DFT results

formula	system	functional	mean distance to the nearest neighbour [Å]	distance between the film's outermost nuclei [Å]	shortest distance between two atoms [Å]
(11-20)-oriented WC-type molybdenum mononitride surface	7.1 Å film	DFT-PBEsol	2.102	5.559	2.054